DFT results

Q: What does CCSD(T)//ωB97X-D3(BJ) give for the gas-phase ligand-exchange reaction CuCl + SiH(CH3)3 → CuH + SiCl(CH3)3 (remark: not checked against measurements)?
A: The ΔHr(T = 298 K) is 6.5 kJ/mol.

Q: What does optB88-vdW//r²SCAN+rVV10 give for the reaction Ge-H* + SiH3Me → Ge-SiH2Me* + H2 (SiH3Me = methylsilane) on Ge(100)-(2×1):H with one H per dimer atom (1.28 nm² cell) (remark: not checked against measurements; other bonds change too)?
A: The ΔE_rxn (separated reactants → adsorbed products) is -0.51 eV, the energy of the separated products relative to the separated reactants is -0.45 eV and the gaseous product desorption energy is 0.06 eV.

Q: What does r2SCAN give for an O atom (bonded to 1 In, 1 Ga and 2 Zn; 3.94 Å from the defect) at an O vacancy (charge +2; the missing O was bonded to 1 In and 3 Zn; nearest metals Zn at 2.0 Å, In at 2.2 Å, Zn at 2.4 Å, Zn at 2.7 Å and Zn at 3.3 Å) in amorphous InGaZnO4 (a-InGaZnO4) (remark: such values missed their lab check; a learned potential made the glass; includes a lasting rearrangement of the glass; the sign means little, as η is near 1)?
A: The C_Q (e²qQ/h) of ¹⁷O is 2.88 MHz and the quadrupolar asymmetry is 0.94.

Task: estimate the RPBE//rev-vdW-DF2 result for atomic H on O-precovered Mo(110) (9.1 O/nm²) (1.75 nm² cell) (remark: the same calculation in rev-vdW-DF2 missed its lab check on clean surfaces).
Answer: reaction energy of formation from gaseous H2 -0.40 eV

Q: What does r2SCAN give for a Ge–vacancy defect pair (Ge_Al–V_Al) in aluminum (Al) (in the lowest form on its migration path) (remark: the same calculation in PBEsol missed its lab check)?
A: The defect relaxation volume is -2.7 Å3.

Task: estimate the CCSD(T)-corrected RPA+rSE//r²SCAN+rVV10 result for AlMe2Cl adsorbed on α-cristobalite SiO2(101) with 4.9 NH2 per nm² (coverage 0.61 per nm², intact) (remark: not checked against measurements; counts from the monomer, though the vapour can be largely dimers; the surface is metastable, as it has a lower form).
Answer: E_ads (negative for stable adsorption) -1.72 eV

Q: What does r²SCAN+rVV10 give for the reaction Mo(cht)(CO)3 → Mo(cht)(CO)2* + CO (Mo(cht)(CO)3 = tricarbonyl(cycloheptatriene)molybdenum) on Si(100)-(2×1):H with one H per dimer atom (1.18 nm² cell) (remark: not checked against measurements)?
A: The ΔE_rxn (separated reactants → adsorbed products) is 0.53 eV, the energy of the separated products relative to the separated reactants is 0.64 eV and the gaseous product desorption energy is 0.11 eV.

Q: What does r²SCAN+rVV10//rev-vdW-DF2 give for the formation of Al(CH3CH(CH2)CH3)* and F* from Al(CH3CH(CH2)CH3)F* on the Al-terminated (100) facet of RuAl (remark: this method puts whole depositions too far uphill)?
A: The reaction energy for separately adsorbed reactants and products is 0.92 eV.

Task: estimate the PBEsol ΔSCF on HSE06 geometries result for an O atom (bonded to 4 Al at 1.86 to 2.05 Å; 5.2 Å from the defect's centre; 5.2 Å into the amorphous Al2O3 from the interface) at an O vacancy (charge +2; 5.8 Å into the amorphous Al2O3 from the interface) in a stack of Al2O3 on the cation-terminated In0.5Ga0.5As(001) surface (remark: atoms' shifts narrowly missed their lab check; one small model of the interface; the alloy is an ordered stand-in; atoms move off their sites).
Answer: O 1s chemical shift relative to the same atom in the absence of the defect 1.65 eV, initial-state component of the O 1s CLS vs. the same atom in the defect-free cell 1.79 eV and final-state contribution to the O 1s core-level shift relative to the same atom without the defect -0.14 eV

Task: estimate the LDA result for TiO2 (rutile phase, 8-f.u. supercell, 1 Ti replaced with Sn) ((110) film at 0% biaxial strain, space group C2/m) (remark: not checked against measurements).
Answer: elastic strain energy relative to the stress-free state 0.0 meV per formula unit and mean of the two in-plane principal stresses (tension taken as positive) 0.0 GPa

Task: estimate the r²SCAN+rVV10 result for wurtzite AlN with Y on 8.33% of the cation sites ((0001) film at -1% biaxial strain, one quasi-random Al44Y4N48 cell).
Answer: Al effective coordination number 4.0, average bond length of Al 1.890 Å, Y effective coordination number 4.0, average bond length of Y 2.179 Å, N effective coordination number 3.8 and average bond length of N 1.897 Å

Task: estimate the r2SCAN result for H_i in a-In-Ga-Zn-O (In:Ga:Zn = 5:1:6) (162-atom sample no. 5) (remark: a learned potential made the glass; not checked against measurements; the RPA puts such levels lower in energy; the trap may ionise in a larger cell).
Answer: energy of the conduction band minimum relative to the (+1/-1) transition level, between each charge state's most favourable site -0.78 eV

Q: What does ωB97M-V/SMD//B3LYP-D4 give for the fifth intermediate in the aqueous cleavage of the Si-N bond of Si(NH2)2(OH)-NHSiH3 (a cluster model of silicon nitride) by two HF (3 further explicit waters, etchant at 1 mol/L, its parts already together, associative path; at this point: adduct)?
A: The Wiberg bond index of the Si–N bond to the leaving group is 0.42, the IAO charge on the central Si atom is 1.83 e and the partial charge on the leaving nitrogen from intrinsic atomic orbital analysis is -0.94 e.

Task: estimate the PBE0-D3(BJ)//ωB97X-D3(BJ) result for the gas-phase dissociative ionization e⁻ + TaF4(OtBu) → TaF4 + OtBu⁺ (rearranged) + 2 e⁻ (remark: not checked against measurements).
Answer: thermochemical threshold at 0 K 10.58 eV

Task: estimate the LDA on r²SCAN+rVV10 geometries result for a free-standing (111) slab of polar orthorhombic (Pca21) HfO2 with 5 cation layers (polar axis c, with 6 H2O taken up on each face per 45 Å² cell) (remark: the same calculation in r2SCAN+rVV10 missed its lab check; includes the effect of the field from its faces' net charge).
Answer: adsorption energy per H2O relative to the bare film (negative if favorable) -1.380 eV

Q: What does ωB97X-D3(BJ) give for gaseous FeCpEt(CO) (name: carbonyl(cyclopentadienyl)(ethyl)iron) (remark: a ground state's spin is unsure)?
A: The zero-point energy is 4.362 eV.

Q: What does harmonic transition-state theory on rev-vdW-DF2 give for decomposition of adsorbed CH2C(C)CH to adsorbed CH2CC and adsorbed CH on Ru(0001) with 3.9 preadsorbed O atoms per nm² (1.02 nm² cell) (remark: this method missed its lab check on clean surfaces' barriers)?
A: The log10 k_fwd (s⁻¹) at 200 °C is 5.2, the log10 k_fwd (s⁻¹) at 300 °C is 6.7, the log10 k_fwd (s⁻¹) at 400 °C is 7.8 and the log10 of the reverse rate constant in s⁻¹ at 300 °C, per site at unit coverages is 3.0.

Q: What does HSE06 give for N on O's site in amorphous In-Ga-Zn oxide (In:Ga:Zn = 4:1:1) (at an O site originally bonded to In at 2.05 Å, In at 2.18 Å, In at 2.26 Å, In at 2.46 Å) (remark: a learned potential made the glass; not checked against measurements, and a related check on crystals missed; one site in one model)?
A: The reaction energy for filling the oxygen vacancy with ½N2 (charge state 0 → -1, Fermi level at the CBM, negative if favorable) is 1.19 eV and the reaction energy for filling the oxygen vacancy with ½N2 (charge state +2 → -1, Fermi level at the CBM, negative if favorable) is 2.20 eV.

Q: What does transition-state theory on r²SCAN+rVV10 (no better than guessing on published processes) give for the initial uptake of MoF6 with no inhibitor on Cu2O(100) with 5.6 bridging OH per nm² (a model of copper's native oxide) versus amorphous Si3N4 with 4.3 NH2 and 4.3 NH per nm² (precursor at 10 Pa) (remark: this method missed its lab check on sticking probabilities; first steps on ideal surfaces, not a film's selectivity; one patch of a glass that a learned potential made; the slab has a lower form; this approach missed its lab check on selectivity)?
A: The log10 of the uptake rate ratio, surface-oxidized Cu versus Si3N4, 250 °C is 0.2, the log10 of the uptake rate ratio, surface-oxidized Cu versus Si3N4, 400 °C is 1.0 and the log10 of the uptake rate ratio, surface-oxidized Cu versus Si3N4, 550 °C is 1.7.

Q: What does HSE06 give for an N dangling bond (backed by three Al) near the interface of Al2O3 on Al0.25Ga0.75N(0001) (1.1 Å into the Al0.25Ga0.75N from interface 2, the N face, (000-1), of Al0.25Ga0.75N against Al2O3, total charge +1, reaction: among the atoms of N-H + H on an anion, a step that breaks N-H, Al-O and O-H and forms N-H and O-H) (remark: one path at one site in one model; a more direct path may be much lower; not checked against measurements)?
A: The forward energy barrier is 2.02 eV and the activation energy for the reverse reaction, Ea,r is 1.08 eV.

Task: estimate the PBEsol on r²SCAN+rVV10 geometries result for a free-standing (001) slab of polar orthorhombic (Pca21) ZrO2 with 3 cation layers (polar axis c, with 2 H2O taken up on each face and 1 × (H⁺ taken off on the positive face and H⁺ added on the negative face) per 27 Å² cell) (remark: not checked against measurements; sensitive to the arrangement of H).
Answer: difference in vacuum energy level, positively poled face minus negatively poled face 0.30 eV

Q: What does optB88-vdW//rev-vdW-DF2 give for the reaction C2H4* → CH2CH* + H* on Si-terminated Mo3Si(110) (remark: not checked against measurements)?
A: The reaction energy for separately adsorbed reactants and products is 0.20 eV.

Task: estimate the HSE06 on r²SCAN+rVV10 geometries result for anatase TiO2:Y,V (1 Y and 1 V at Ti sites, 8-formula-unit cell) (lowest arrangement found, stress-free) (remark: the same calculation in r2SCAN+rVV10 missed its lab check; functionals give different forms of the rutile cell; these methods wrongly put other TiO2 phases below rutile).
Answer: energy with the rutile phase taken as zero -87.7 meV per formula unit

Q: What does HSE06 on r²SCAN+rVV10 geometries give for Ca+Hf co-substituted rocksalt GaN (cation-site fractions: 25% Ca, 25% Hf) (stress-free, one quasi-random Ga24Ca12Hf12N48 cell) (remark: not checked against measurements)?
A: The VBM position with the wurtzite VBM as zero, anion-aligned is -0.22 eV and the CBM relative to wurtzite CBM (aligned at the anions) is 0.19 eV.